Within PET-OMat-S (machine-learned potential), WV7N8 in P-3m1 (remark: without LO-TO splitting) is found to have a highest Γ-point phonon frequency of 683 cm⁻¹.
Lu2YSc3O9 in P3m1 (on the lattice of La2YSc3O9) was studied in HSE06, where its theoretical minimum direct energy gap equals 5.250 eV.
LiAgH2O2 in Pma2 (at 6 GPa) was studied in PBEsol, where its lattice constant a equals 5.521 angstrom, its b equals 6.212 angstrom, its ρ equals 5.141 g/cm³, its min. Li–1NN distance equals 1.936 angstrom, its longest Li–X distance (X = first-shell neighbor) equals 1.936 angstrom and its ΔV/V0 equals -13.34 %.
GdBSiO5 in P3_121 was studied in PBE+U, where its ΔHf equals -3.4 eV per atom.
Within HSE06@PBE, In3Al2GaP3As3 in Cm is found to have a theoretical bandgap energy of 1.8 eV.
Within PBEsol, cesium hexabromoselenate in Fm-3m is found to have a Hill shear modulus of 6.66 GPa, an E_VRH of 16.77 GPa, a stiffness matrix element C11 of 18.17 GPa, a stiffness matrix element C12 of 8.34 GPa and a stiffness matrix element C44 of 8.16 GPa.
GaAl5N6 in R3 was studied in PBE, where its atomic volume equals 11 Å^3/atom.
Cu4AlGa3O8 in P-3m1 (-2.4% biaxial strain in the (0001) plane) was studied in PBE, where its strain perpendicular to the (0001) plane equals 0.933 %.